| formula | space group | system | theory | remark | electronic DOS in a window of about ±0.4 eV centered on the Fermi energy [states/eV per atom] |
|---|---|---|---|---|---|
| NdRh2Si2 | I4/mmm | neutral Nd-on-Rh antisite, 25-atom cell | DFT (PBEsol) | - | 0.449 |
| Y3Pt4 | R-3 | In substituting for Pt (site 1 of 3), 1 in 16 | DFT (PBEsol) | - | 0.507 |
| trigonal HfZrS₃Te | P3m1, no. 156 | - | vdW-DF | doubtful | 0.158 |
| trigonal TaSn₂Se₆ | P-3m1, no. 164 | substitutional Bi on the Sn site, substitution level 1/8 | PBE+D3(BJ) | - | 0.322 |
| trigonal Si₄Ge₃Sn | P3m1, no. 156 | neutral Si vacancy (next to 1 Ge and 3 Si), 32-site supercell | r2SCAN meta-GGA | - | 0.158 |
| Au | Fm-3m | Al substituting for Au, 1 in 27 | r²SCAN+D4 | doubtful | 0.234 |
| hexagonal HfZr | P-6m2, no. 187 | substitutional Ta on the Hf site, 8.33% Ta substitution | DFT (PBE) | - | 1.038 |
| TiMoS4 | P-6m2 | neutral S-on-Mo antisite, 24-atom cell | GFN1-xTB (tight binding) | doubtful: it relaxed to a cell whose proportions differ from the given one's by over 8% | 0.516 |
| monoclinic Pd₂Ni₅IrSi₈ | Cm, no. 8 | - | DFT (PBE) | - | 0.289 |
| rhombohedral ZrTiN₂ | R-3m, no. 166 | - | optB88-vdW | - | 0.418 |
| orthorhombic ThAu | Cmcm, no. 63 | (001) biaxial strain, ε∥ = +1.5% | DFT (PBEsol) | - | 1.004 |
| hexagonal LaNi₄Zn | P-6m2, no. 187 | - | SCAN | doubtful | 0.745 |
| monoclinic Hf₂ZrTiSi₄ | Pm, no. 6 | substitutional Y on the Hf site (site 2 of 2), (001) biaxial strain ε∥ = +4.5% (ordered-cell indexing), 12.5% Y | revPBE | - | 0.350 |
| orthorhombic W₂MoReSe₈ | Pmm2, no. 25 | - | r²SCAN+D3(BJ) | - | 0.221 |
| tetragonal Al₃In | I4/mmm, no. 139 | substitutional Pb on the Al site (site 2 of 2), substitution level 1/24 | DFT (PBEsol) | - | 0.445 |
| VMoN2 | P-3m1 | - | DFT-LDA | - | 0.460 |